wurtzite SiC | PBE | calculated minimum direct band gap 3.927 eV [experimental value: SiC (3C, F-43m): smallest direct gap = 5.8 eV (X5v-X1c critical point transition, assigned with band calculation, reflectivity)]